Simulation summary

DFT-LDA run on CdGaBiTe (space group #160) finished: DOS within ~0.4 eV of E_F = 0.076 states/eV per atom
r2SCAN meta-GGA run on Pd8Si2P (space group #12) finished: DOS within ~0.4 eV of E_F = 0.314 states/eV per atom
DFT-LDA run on V4Cr3Ga (space group #123), neutral Cr-on-Ga antisite, 32-atom cell finished: DOS within ~0.4 eV of E_F = 0.949 states/eV per atom
MS2 run on PdPtGe (space group P31m) finished: DOS within ~0.4 eV of E_F = 0.226 states/eV per atom
TM run on TiAu8 (space group #139) finished: DOS within ~0.4 eV of E_F = 0.687 states/eV per atom
DFT (PBEsol) run on Pd5Ni2 (space group I4/mmm), Li substituting for Ni, 1 in 10 finished: DOS within ~0.4 eV of E_F = 1.563 states/eV per atom, spin polarisation near the Fermi level = -27.48 %, total spin moment m_s of the cell = 11.86 μ_B, maximum atom-resolved spin moment = 0.783 μ_B
r2SCAN meta-GGA run on Pd2Te3 (space group R-3m), neutral Pd vacancy, 35-atom cell finished: DOS within ~0.4 eV of E_F = 0.525 states/eV per atom
HSE06 hybrid DFT run on Pd2Sn (space group Pnma), W substituting for Sn, 1 in 8 finished: DOS within ~0.4 eV of E_F = 0.360 states/eV per atom
rVV10 run on 3R-NbSe2 (space group #160), Cl on the Se site (site 1 of 2), 1 in 32 (remark: doubtful: the cells may differ in a second way, such as a distortion that only some of them made, so their differences needn't come from the stated change) finished: DOS within ~0.4 eV of E_F = 0.701 states/eV per atom
r2SCAN meta-GGA run on Zr5AlSb3 (space group #193), Si on the Al site, 1 in 4 finished: DOS within ~0.4 eV of E_F = 0.425 states/eV per atom
HSE06 hybrid DFT run on Sc2InSe (space group #194) finished: DOS within ~0.4 eV of E_F = 0.462 states/eV per atom
rev-vdW-DF2 run on La5Pd2Al (space group #69), Ge on the Al site, 1 in 4 finished: DOS within ~0.4 eV of E_F = 1.177 states/eV per atom
SOGGA11 run on MnFe2Si (space group Fm-3m), Y substituting for Mn, 1 in 8 finished: DOS within ~0.4 eV of E_F = 0.851 states/eV per atom, spin polarisation near the Fermi level = 66.39 %, total spin moment m_s of the cell = 20 μ_B, maximum atom-resolved spin moment = 2.632 μ_B
DFT (PBEsol) run on Sc3Co2Zn3 (space group P-62m), neutral Zn interstitial, 24-atom cell finished: DOS within ~0.4 eV of E_F = 0.765 states/eV per atom
r2SCAN meta-GGA run on HfPd14Al (space group #123), neutral vacant Pd site (site 2 of 5), 32-atom cell finished: DOS within ~0.4 eV of E_F = 0.930 states/eV per atom
r²SCAN+SOC run on Zr4CuSe4S4 (space group #216) finished: DOS within ~0.4 eV of E_F = 0.305 states/eV per atom
MS-B86bl run on Hf3Zr3CN3 (space group Cm), Bi substituting for Hf (next to 3 N), 1 in 9 finished: DOS within ~0.4 eV of E_F = 0.417 states/eV per atom
DFT (PBEsol) run on ZrNi2Si2 (space group #139), Ir on the Ni site, 1 in 10 finished: DOS within ~0.4 eV of E_F = 0.569 states/eV per atom
r2SCAN meta-GGA run on LaCdGa3 (space group F222) finished: DOS within ~0.4 eV of E_F = 0.313 states/eV per atom
r2SCAN meta-GGA run on ScRh2CoC (space group P4/mmm) finished: DOS within ~0.4 eV of E_F = 0.372 states/eV per atom
v2-sregTM run on Ni3AgCu2Sn2 (space group #115), neutral Cu-on-Sn antisite, 32-atom cell finished: DOS within ~0.4 eV of E_F = 0.505 states/eV per atom
optB88-vdW run on MgLa2Zn4In3 (space group #21), Ag on the In site (4-fold site), 1 in 9 finished: DOS within ~0.4 eV of E_F = 0.484 states/eV per atom
r2SCAN meta-GGA run on A15 V3Pd (space group #223), Ca on the vanadium site, 1 in 24 finished: DOS within ~0.4 eV of E_F = 1.166 states/eV per atom
DFT-LDA run on Ag3Cu2 (space group #99), Pd on the Cu site (site 4 of 4), 1 in 16 finished: DOS within ~0.4 eV of E_F = 0.280 states/eV per atom